{"compound": "monoclinic In2ScGa2AlN6", "space_group": "Cm", "system": "uniaxial strain ε = +1% along [001]", "method": "PBEsol", "longest N–X distance (X = first-shell neighbor) [angstrom]": 2.213, "mean transverse normal strain [%]": -0.310}
{"compound": "monoclinic CoZnO2", "space_group": "Cm", "system": "-3% (001) biaxial strain", "method": "PBE", "N(E) within ~0.4 eV of E_F [states/eV per atom]": 0.420, "spin polarisation in the vicinity of the Fermi level [%]": -92.08, "largest local magnetic moment (spin contribution) [μB]": 2.342}
{"compound": "hexagonal LuNi5", "space_group": "P6/mmm", "method": "revTPSS", "total magnetic moment per atom [μB per atom]": 0.3}
{"compound": "monoclinic WMo7Ir5Pt3", "space_group": "Pm", "system": "uniaxial strain ε = +2% along [001]", "method": "PBEsol", "theoretical VBM–CBM gap [eV]": 0.0}
{"compound": "CsCl-type ScAl", "system": "+4.5% (111) biaxial strain", "method": "r2SCAN", "N(E) within ~0.2 eV of E_F [states/eV per atom]": 0.448, "Fermi velocity averaged over the Fermi surface [10⁵ m/s]": 4.914, "E(ε) − E(0) [meV/atom]": 47.73, "avg. in-plane stress (+ = tension) [GPa]": 8.152}
{"compound": "trigonal ordered Sn0.2Si0.8C", "space_group": "P3m1", "system": "uniaxial strain ε = -3% along [1-100]", "method": "optB88-vdW", "harmonic mean of the directional hole effective masses [m_e]": 0.597}
{"compound": "MnPSe3", "space_group": "R-3", "system": "+1.5% shear strain between [11-20] and [1-100]", "method": "LDA", "total magnetic moment per atom [μB per atom]": 0.0}
{"compound": "tetragonal InGaAl2N4", "space_group": "I-4", "system": "uniaxial strain ε = -2.4% along [100]", "method": "LDA", "static ε_r": 10}
{"compound": "monoclinic PtPdNi2Si4", "space_group": "Pm", "method": "PBEsol", "remark": "doubtful: it includes the strain energy of another functional's geometry", "ΔH_f [eV per atom]": -0.6}
{"compound": "tetragonal LaLuGa2O6", "space_group": "I-42m", "method": "PBEsol", "ΔH_f [eV per atom]": -2.7}
{"compound": "SnCdO2", "space_group": "P21/m", "system": "on the lattice of SnZnO2", "method": "PBEsol+D3(BJ)", "remark": "doubtful: the gap is so narrow that the bands may be crossed or inverted", "theoretical VBM–CBM gap [eV]": 0.1}
{"compound": "tetragonal HfRuNiSi2", "space_group": "I-4m2", "method": "RPBE", "N(E) within ~0.2 eV of E_F [states/eV per atom]": 0.452}